Simulation summary

Task: estimate the RPBE//r2SCAN+rVV10 result for the etch step (*CH2)SiF2(CH3) + HF(g) + NH3(g) → *CH3 + NH3(g) + SiF3(CH3)(g) (HF breaking the last Si-C back bond, with NH3 as the proton's relay) on (101)-oriented α-cristobalite SiO2 with 4.9 single surface silanol groups per square nanometer (cell area 1.63 nm²) (remark: not checked against measurements; a lower adsorbed state, with the proton already passed, may exist).
Answer: coadsorption energy E_coads of both reactant molecules (negative = bound) -0.89 eV